DFT results

Compound & Symmetry & System & Theory & Calculated band gap E$_g$ [eV] \\
\hline
Pd3AuSn & C2/c & (001) surface, 9.2 Å film & OFR2 & 0.00 \\
(001) GaO$_4$V surface & C2/m & t$_{film}$ = 12.4 Å & r2SCAN+D3(BJ)-ATM & 2.40 \\
MgLaCu & P-62m & (10-10) surface, 19.8 Å film & EV93 & 0.00 \\
(10$\bar{1}$0) TaTi$_2$Zn$_6$ surface & P6/mmm & t$_{film}$ = 12.6 Å & r²SCAN & 0.00 \\
ordered TaMo$_{0.25}$W$_{0.75}$N & I4mm & - & GGA-PBEsol & 0.00 \\
Ti4Nb2Mo & P-1 & - & HLE17 & 0.00 \\
(100) CoNb$_8$ surface & I4/mmm & t$_{film}$ = 9.6 Å & GGA-PBEsol & 0.00 \\
BaNiAuP & P4/nmm & - & GAM & 0.00 \\
NbPd$_8$Ti$_2$ & C2/m & - & HSE & 0.00 \\
AlMoSb & I4mm & - & HSE & 0.00 \\
BaAg2InSn & Imm2 & (010) surface, 9.6 Å film & GGA-PBEsol & 0.00 \\
ordered Hf$_{0.5}$Zr$_{1.5}$MoSi$_2$ & Amm2 & - & r2SCAN+SOC & 0.00 \\
La4ZrSc3Bi2Sb2 & C2 & - & HSEsol & 0.00 \\
(001) CaF$_6$Ti surface & Fm$\bar{3}$m & t$_{film}$ = 12.3 Å & HSE12s & 7.31 \\
(110) As$_4$La$_5$S surface & I4/mmm & t$_{film}$ = 9.1 Å & HSE & 0.00 \\
F$_8$Ge$_2$Zr & C2/m & - & rev-vdW-DF2 & 4.35 \\